We ran WC on LiNi (Pm-3m) and found that its density of states within about 0.2 eV of the Fermi level is 0.869 states/eV per atom.

We ran DFT (PBE) on Ge3 Sn1 (P-4m2) (-2% (100) biaxial strain) and found that its density of states within about 0.2 eV of the Fermi level is 0.062 states/eV per atom, its energy relative to the unstrained cell is 7.907 meV/atom and its mean in-plane stress, positive in tension is -2.342 GPa.

When Al1 As2 B1 (C2/m) is calculated with r2SCAN+rVV10, the density of states within about 0.2 eV of the Fermi level is 0.234 states/eV per atom.

When BC8 tin (uniaxial [001] strain of -1%) is calculated with DFT (PBEsol), the density of states within about 0.2 eV of the Fermi level is 0.299 states/eV per atom, the energy relative to the unstrained cell is 0.510 meV/atom and the uniaxial stress, positive in tension is -0.483 GPa.

When tungsten mononitride (P6<sub>3</sub>/mmc) is calculated with DFT (PBEsol), the density of states within about 0.2 eV of the Fermi level is 0.308 states/eV per atom and the energy relative to the P63mc structure is -0.21 meV/atom.

We ran LAK on Fe1 Ru1 V2 (P4/mmm) (-1.6% (100) biaxial strain) (remark: doubtful) and found that its density of states within about 0.2 eV of the Fermi level is 0.916 states/eV per atom, its spin polarisation near the Fermi level is 14.31 % and its largest spin moment on one atom is 2.233 μB.

We ran r2SCAN+rVV10 on Hg1 Nb2 (P6<sub>3</sub>/mmc) (lattice parameters set to MgNb<sub>2</sub> values) and found that its density of states within about 0.2 eV of the Fermi level is 0.510 states/eV per atom.

We ran DFT (PBE) on Hf1 Ni2 Sb1 (P6<sub>3</sub>/mmc) ((11-20)-plane biaxial strain: +3%, cell clamped out of plane) and found that its density of states within about 0.2 eV of the Fermi level is 0.707 states/eV per atom, its energy relative to the unstrained cell is 25.68 meV/atom and its mean in-plane stress, positive in tension is 8.068 GPa.

When Al1 N2 W1 (P3m1) ((0001)-plane biaxial strain: +3%, cell clamped out of plane) is calculated with DFT (PBE), the density of states within about 0.2 eV of the Fermi level is 0.737 states/eV per atom, the mean Fermi velocity is 2.247 10⁵ m/s, the energy relative to the unstrained cell is 30.07 meV/atom and the mean in-plane stress, positive in tension is 13.67 GPa.

When Ba1 Bi1 Fe1 O6 Sr1 (F-43m) is calculated with DFT (r2SCAN) (remark: not the ground state; doubtful), the density of states within about 0.2 eV of the Fermi level is 0.062 states/eV per atom and the spin polarisation near the Fermi level is 45.12 %.

When CdCoO2 (P4/mmm) is calculated with revTPSS (remark: not the ground state), the density of states within about 0.2 eV of the Fermi level is 0.557 states/eV per atom, the mean Fermi velocity is 1.495 10⁵ m/s, the spin polarisation near the Fermi level is -95.21 % and the largest spin moment on one atom is 2.618 μB.

We ran DFT-LDA on As1 Pb4 (I4/mmm) ([100]–[001] shear strain: +1.5%) and found that its density of states within about 0.2 eV of the Fermi level is 0.488 states/eV per atom, its energy relative to the unstrained cell is 0.342 meV/atom and its shear stress is 0.302 GPa.